Simulation summary

crystal	space group	functional	result	experiment
KAlH4	P42/nmc	HSE06	computed least direct gap 5.80 eV; density 1.16 g/cm³	KAlH4 (Pnma): density 1.24 g/cm³
Mg5O4Te	P4/nmm	HSE06	computed least direct gap 2.01 eV	-
orthorhombic KOH·3H2O	Cmm2	r2SCAN+rVV10	computed least direct gap 5.24 eV	-
SrEuTe2	R-3m	r²SCAN	computed least direct gap 0.15 eV	-